Computed values

Lu₂NiSi₄O₁₂ (C2/m, No. 12); PBE+U; unit-cell parameter a 6.891 Å; b-axis lattice constant 14.41 Å; lattice constant c 4.783 Å; lattice parameter β (conventional cell) 101.5 °
α-gallium(III) oxide, +2.4% biaxial strain in the (0001) plane; GW (G₀W₀@PBE); calculated E_g (direct) 4.173 eV; vs measured: unstrained Ga2O3 (corundum, R-3c): smallest direct gap 5.32 eV
ordered PbS₀.₃₇₅Se₀.₆₂₅ (C2/m, No. 12); DFT-r2SCAN; ρ_calc 7.854 g/cc; average nearest-neighbour interatomic distance 3.026 Å; unit-cell parameter a 14.95 Å; b-axis lattice constant 8.628 Å; lattice constant c 7.473 Å; lattice parameter β (conventional cell) 109.5 °
CoNi3Si8 (Pm-3m), -0.5% biaxial strain in the (111) plane; DFT-PBE; volume 13.1 Å³/atom